First-principles data

α-cristobalite SiO2(101) surface with 4.9 single silanols/nm², etch step (*O)3SiBr + H2O(g) → (*O)3Si(OH) + HBr(g) (H2O replacing Br), 1.63 nm² surface cell by HSE06-D3(BJ)//r2SCAN+rVV10 with a CCSD(T) cluster correction (remark: r2SCAN+rVV10 missed its lab check on barriers; a higher saddle may lie on the way) => activation barrier (from the adsorbed state) 1.10 eV, transition-state energy (relative to the separated reactants) 0.51 eV, reverse barrier (from the adsorbed products) 1.06 eV
H-covered Si0.5Ge0.5(100) surface (2×1, 1 H on each dimer atom), etch step (*GeH)(*Si)2SiH + H2O(g) → (*GeH)(*Si)SiH(OH) + *SiH (H2O breaking the Si-Si back bond), Si site, nearest neighbors before the step: H 1.49 Å, Si 2.35 Å, Si 2.36 Å, Ge 2.46 Å, bond broken: 2.36 Å, cell area: 1.22 nm² by HSE06-D3(BJ)//r2SCAN+rVV10 (remark: r2SCAN+rVV10 missed its lab check on barriers; one random arrangement of the alloy) => activation barrier (from the adsorbed state) 1.54 eV, transition-state energy (relative to the separated reactants) 1.32 eV, reverse barrier 1.36 eV, overall barrier (largest rise from any state to a later one) 1.54 eV
clean tungsten (110) surface, reaction MoCl5 → MoCl4* + Cl* at a full inhibitor layer of acetic acid (bound by AcOH → C2H3O2* + ½ H2; 7.4 per nm²), less one molecule per cell,, 1.48 nm² supercell by optB88-vdW//r2SCAN+rVV10 (remark: not checked against measurements; the adsorbed precursor is ionized, so this holds only at about one per cell; the inhibitors move aside, over an unknown barrier) => activation barrier (from the adsorbed state) 1.32 eV
Si(100)-2×1 with both atoms of every dimer capped by a single H, reaction Si-H* + HfBr4 → Si-HfBr3* + HBr (ligand exchange on a hydrogen-ended surface), 1.18 nm² surface cell by HSE06-D3(BJ)//r2SCAN+rVV10 (remark: not checked against measurements) => activation barrier (from the adsorbed state) 1.62 eV, transition-state energy (relative to the separated reactants) 0.85 eV, reverse barrier (from the adsorbed products) 0.24 eV, overall barrier (largest rise from any state to a later one, desorption included) 1.82 eV
amorphous HfO2 with 6.7 OH/nm², reaction O-H* + SiMe2(nBu)(NMe2) → O-SiMe2(nBu)* + HNMe2 (SiMe2(nBu)(NMe2) = butyl(dimethylamino)dimethylsilane), 1.19 nm² supercell by HSE06-D3(BJ)//r2SCAN+rVV10 (remark: r2SCAN+rVV10 missed its lab check on barriers; crowded by its periodic images; one patch of a glass that a learned potential made) => activation barrier (from the adsorbed state) 1.21 eV
amorphous Al2O3 with 7.2 OH per nm², reaction SiMe2Cl2 → SiMe2Cl* + Cl* (SiMe2Cl2 = dichlorodimethylsilane), 1.11 nm² cell by rev-vdW-DF2//r2SCAN+rVV10 (remark: r2SCAN+rVV10 missed its lab check on barriers; a lower path may exist; one patch of a glass that a learned potential made; the slab has a lower form) => activation barrier (from the adsorbed state) 1.17 eV, transition-state energy (relative to the separated reactants) 0.36 eV
amorphous Si3N4 with 4.3 F and 4.3 NH per nm², reaction N-H* + SiMe3(NMe2) → N-SiMe3* + HNMe2 (SiMe3(NMe2) = (dimethylamino)trimethylsilane), 1.16 nm² cell by rev-vdW-DF2//r2SCAN+rVV10 (remark: r2SCAN+rVV10 missed its lab check on barriers; its edge-sharing tetrahedra may be unusually reactive; one patch of a glass that a learned potential made; the slab has a lower form) => activation barrier (from the adsorbed state) 1.09 eV, transition-state energy (relative to the separated reactants) 0.39 eV
hydrogen-terminated germanium (110) with one Ge-H bond per top-layer atom, etch step (*Ge)(*GeH)2GeH + HF(g) → (*GeH)2GeHF + *GeH (HF breaking the Ge-Ge back bond), 1.36 nm² surface cell by RPBE//r2SCAN+rVV10 (remark: r2SCAN+rVV10 missed its lab check on barriers) => activation barrier (from the adsorbed state) 1.77 eV, transition-state energy (relative to the separated reactants) 1.78 eV, reverse barrier 1.43 eV